AgIn2AsS2 in I-4m2, tetragonal, O(As), at the chemical potential limit most favorable to the defect by r2SCAN+rVV10 with HSE06 band edges (remark: further charges may be stable) -> energy of defect formation with the Fermi level at the gap centre 1.30 eV